DFT results

compound  system  method  remark  lower limit of log10 of the uptake rate on TiN(100) over that on SiO2 at 250 °C  lower limit of log10 of the uptake rate on TiN(100) over that on SiO2 at 350 °C  log10 of the TiN(100)/SiO2 uptake rate ratio, upper limit, at 250 °C  log10 of the TiN(100)/SiO2 uptake rate ratio, upper limit, at 350 °C
uncovered TiN(100) compared with amorphous SiO2 having an OH density of 4.1 nm⁻²  initial uptake of tricarbonyl(trimethylenemethane)ruthenium after the inhibitor butanal (100 Pa; a layer with a one-molecule gap in each cell wherever it stays), precursor at 10 Pa  transition-state theory on optB88-vdW//r2SCAN+rVV10 (no better than guessing on published processes)  r2SCAN+rVV10 missed its lab check on sticking probabilities; first steps on ideal surfaces, not a film's selectivity; one patch of a glass that a learned potential made; the limits are for a further step that takes 1 s or no time; the reference surface relaxed to a lower form; the slab has a lower form; this approach missed its lab check on selectivity; uptake on TiN(100) is rough  -17.5  -14.7  -15.2  -10.8